According to AM05, Be2Cd2STe3 (Pmm2) has an electron effective mass of 0.15 electron masses.
According to SCAN+rVV10, Ca2CdO3 (Immm) has an electron effective mass of 0.35 electron masses.
At the mBJ level, MgCdO$_{2}$ (#160) shows an electron effective mass of 0.40 electron masses.
According to DFT-PBEsol, ScIn$_{3}$AlN$_{5}$ (#160) has an electron effective mass of 0.12 electron masses.
According to mBJ, Ga$_{2}$GeS (#122) has an electron effective mass of 0.12 electron masses.
At the hybrid DFT (HSE06) level, SnGe$_{5}$Se$_{5}$Te (#156) shows an electron effective mass of 0.23 electron masses.
At the hybrid DFT (HSE06) level, BaTlO6I (P312) shows an electron effective mass of 0.46 electron masses.
At the r2SCAN+D3(BJ) level, PoTeCl2 (C2/m) shows an electron effective mass of 0.21 electron masses.
At the HLE16 level, CsKLi$_{2}$Cl$_{4}$ (#65) shows an electron effective mass of 0.66 electron masses.
At the r2SCAN-L level, Ga$_{3}$AlSb$_{3}$As (#8) shows an electron effective mass of 0.14 electron masses.
According to DFT (LDA), AlGaSe$_{2}$ (#8) has an electron effective mass of 0.27 electron masses.
According to hybrid DFT (HSE06), BeHgSi$_{2}$P$_{4}$ (#82) has an electron effective mass of 0.45 electron masses.
At the DFT-PBEsol level, Sc$_{2}$BiSbO$_{8}$ (#65) shows an electron effective mass of 0.27 electron masses.
According to optB86b-vdW, Cu$_{2}$CdSiSTe$_{2}$Se (#8) has an electron effective mass of 0.09 electron masses.
At the DFT (r2SCAN) level, Cd$_{3}$ZnS$_{3}$Se (#160) shows an electron effective mass of 0.15 electron masses.
At the GAM level, Ca2Mg4Te5S (C2/m) (remark: doubtful) shows an electron effective mass of 0.34 electron masses.
According to DFT (LDA), Ca2MgTe3 (P-3m1) has an electron effective mass of 0.35 electron masses.
At the r2SCAN+D3(BJ) level, Bi2Sb2SeTe5 (C2/m) shows an electron effective mass of 0.11 electron masses.
According to DFT-PBEsol, NaAgPbCdCl6 (R3) has an electron effective mass of 0.95 electron masses.
At the rMS-RPBEl level, CsK$_{2}$BiF$_{6}$ (#146) shows an electron effective mass of 1.49 electron masses.
At the DFT (r2SCAN) level, sodium hexachlorozirconate (#87) (remark: doubtful) shows an electron effective mass of 2.35 electron masses.
At the r2SCAN+D3(BJ)-ATM level, Rb$_{3}$Tl$_{2}$InO$_{6}$ (#12) shows an electron effective mass of 0.31 electron masses.
According to HISS, Sr$_{2}$Sb$_{5}$As (#8) has an electron effective mass of 0.20 electron masses.
At the DFT-PBEsol level, Sr$_{2}$PbGeO$_{4}$ (#25) (remark: doubtful) shows an electron effective mass of 0.96 electron masses.